DFT results

PBEsol on HSE06 geometries run on monoclinic zirconium(IV) oxide in P21/c, Cl substitutional on O adjacent to a Ga substitutional on Zr, charge +1, spin 1/2, on the O site with 3 Zr at a mean 2.09 Å, about C1 symmetry, nucleus: O with 1 Ga at 1.89 Å and 2 Zr at 2.10 to 2.13 Å, 2.72 Å from the atom with the most spin (remark: this charge is never the stable one) finished: isotropic ¹⁷O HFCC = -2.62 MHz, ¹⁷O anisotropic HFCC A_aniso (A∥ = A_iso + 2A_aniso) = -4.60 MHz, ¹⁷O quadrupolar coupling constant C_Q = -3.37 MHz, Voronoi atomic spin population ρ = 0.027 electrons
PBEsol on HSE06 geometries run on MgO in Fm-3m, Ga on Mg's site next to Na on Mg's site, charge -1, spin 1/2, about C2v symmetry, nucleus: O with 5 Mg at 2.05 to 2.12 Å and 1 Ga at 2.19 Å, 2.19 Å from the atom with the most spin, mean of 2 alike (remark: this charge is never the stable one) finished: isotropic ¹⁷O HFCC = -109 MHz, ¹⁷O anisotropic HFCC A_aniso (A∥ = A_iso + 2A_aniso) = -9.08 MHz, ¹⁷O quadrupolar coupling constant C_Q = -1.39 MHz, Voronoi atomic spin population ρ = 0.069 electrons
r2SCAN on HSE06 geometries run on monoclinic hafnium(IV) oxide in P21/c, W substitutional on Hf adjacent to a Hf monovacancy, charge -3, spin 1/2, about C1 symmetry, nucleus: O with 1 W at 1.81 Å and 1 Hf at 2.06 Å, 1.81 Å from the atom with the most spin (remark: in a test radical the isotropic part was over 25% off the all-electron value) finished: isotropic ¹⁷O HFCC = 1.89 MHz, ¹⁷O anisotropic HFCC A_aniso (A∥ = A_iso + 2A_aniso) = 2.52 MHz
HSE06 run on ordered Hf0.5Zr0.5O2 in Pc, Mg substitutional on Hf adjacent to a N substitutional on O, polar orthorhombic phase, Hf and Zr in alternate (001) planes, charge +2, spin 1/2, on the O site with 2 Hf and 1 Zr at a mean 2.11 Å, about C1 symmetry, nucleus: O with 1 N at 1.36 Å, 2 Zr at 2.25 to 2.40 Å and 1 Mg at 2.33 Å, 1.36 Å from the atom with the most spin finished: isotropic ¹⁷O HFCC = -17.8 MHz, ¹⁷O anisotropic HFCC A_aniso (A∥ = A_iso + 2A_aniso) = -24.2 MHz, ¹⁷O quadrupolar coupling constant C_Q = -12.7 MHz, quadrupolar asymmetry parameter η_Q = 0.44, Voronoi atomic spin population ρ = 0.127 electrons, l = 0 projected spin population in the atom's PAW sphere = 0.003 electrons
r2SCAN on HSE06 geometries run on α-aluminum(III) oxide in R-3c, Y substitutional on Al adjacent to an O monovacancy, charge -1, spin 1/2, about C1 symmetry, nucleus: O with 4 Al at 1.84 to 2.05 Å, 2.99 Å from the atom with the most spin (remark: in a test radical the isotropic part was over 25% off the all-electron value) finished: isotropic ¹⁷O HFCC = -57.9 MHz, ¹⁷O anisotropic HFCC A_aniso (A∥ = A_iso + 2A_aniso) = -5.08 MHz
DD-PBE0 on HSE06 geometries run on alpha-quartz germanium(IV) oxide in P3121, Hf substitutional on Ge adjacent to an O monovacancy, charge +1, spin 1/2, about C1 symmetry, nucleus: O with 2 Ge at 1.74 to 1.78 Å, 1.78 Å from the atom with the most spin (remark: this charge is never the stable one) finished: isotropic ¹⁷O HFCC = -31.4 MHz, ¹⁷O anisotropic HFCC A_aniso (A∥ = A_iso + 2A_aniso) = -21.6 MHz, ¹⁷O quadrupolar coupling constant C_Q = -6.89 MHz, Voronoi atomic spin population ρ = 0.119 electrons
PBEsol on HSE06 geometries run on α-quartz SiO2 in P3221, Mg on Si's site next to interstitial K, charge 0, spin 1/2, about C1 symmetry, nucleus: O with 2 Si at 1.62 Å, 2.54 Å from the atom with the most spin (remark: HSE06, which gave the structure, may spread the hole too far) finished: isotropic ¹⁷O HFCC = -5.39 MHz, ¹⁷O anisotropic HFCC A_aniso (A∥ = A_iso + 2A_aniso) = -10.3 MHz, ¹⁷O quadrupolar coupling constant C_Q = -4.61 MHz, Voronoi atomic spin population ρ = 0.060 electrons
HSE06 run on cubic yttrium sesquioxide, Ge substitutional on Y, charge 0, spin 1/2, on the Y site with 6 O at a mean 2.28 Å, about C3 symmetry, nucleus: O with 3 Y at 2.17 to 2.23 Å, 2.62 Å from the atom with the most spin, mean of 3 alike (remark: this charge is never the stable one) finished: isotropic ¹⁷O HFCC = -38.3 MHz, ¹⁷O anisotropic HFCC A_aniso (A∥ = A_iso + 2A_aniso) = -8.50 MHz, ¹⁷O quadrupolar coupling constant C_Q = -1.83 MHz, quadrupolar asymmetry parameter η_Q = 0.11, Voronoi atomic spin population ρ = 0.066 electrons, l = 0 projected spin population in the atom's PAW sphere = 0.005 electrons
DD-PBE0 on HSE06 geometries run on ZrSiO4 in I41/amd, Al on Si's site next to interstitial H, charge -1, spin 1/2, about C1 symmetry, nucleus: O with 1 Si at 1.60 Å and 2 Zr at 2.19 to 2.20 Å, 2.19 Å from the atom with the most spin (remark: this charge is never the stable one) finished: isotropic ¹⁷O HFCC = 5.21 MHz, ¹⁷O anisotropic HFCC A_aniso (A∥ = A_iso + 2A_aniso) = -2.18 MHz, Voronoi atomic spin population ρ = 0.047 electrons
HSE06 run on hafnon (hafnium(IV) silicate), Sc substitutional on Hf, charge +1, spin 1, about C1 symmetry, nucleus: O with 1 Si at 1.67 Å, 1 Hf at 2.15 Å and 1 Sc at 2.77 Å, 2.87 Å from the atom with the most spin (remark: a lower, rearranged state exists) finished: isotropic ¹⁷O HFCC = -25.9 MHz, ¹⁷O anisotropic HFCC A_aniso (A∥ = A_iso + 2A_aniso) = -50.8 MHz, ¹⁷O quadrupolar coupling constant C_Q = -11.1 MHz, quadrupolar asymmetry parameter η_Q = 0.70, Voronoi atomic spin population ρ = 0.650 electrons, l = 0 projected spin population in the atom's PAW sphere = 0.011 electrons
PBEsol on HSE06 geometries run on beta-gallium sesquioxide in C2/m, Be substitutional on Ga, charge +1, spin 1, on the Ga site with 4 O at a mean 1.84 Å, about C1 symmetry, nucleus: O with 1 Be at 1.79 Å and 2 Ga at 2.15 to 2.18 Å, with the most spin (remark: a lower, rearranged state exists) finished: isotropic ¹⁷O HFCC = -14.1 MHz, ¹⁷O anisotropic HFCC A_aniso (A∥ = A_iso + 2A_aniso) = -45.0 MHz, ¹⁷O quadrupolar coupling constant C_Q = -7.88 MHz, Voronoi atomic spin population ρ = 0.695 electrons